gallium(III) arsenide, Pt_{i} center, charge +1, spin 1/2, about C1 symmetry, nucleus: Ga with 4 As at 2.44 to 2.46 Å, 2.44 Å from the atom with the most spin; HSE (remark: the isotropic part lacks core polarization); smallest-magnitude principal value of the ⁶⁹Ga hyperfine tensor: -42.7 MHz; gallium-69 hyperfine parameter along the principal axis of second-strongest coupling: -43.3 MHz; largest-magnitude principal value of the ⁶⁹Ga hyperfine tensor: -47.5 MHz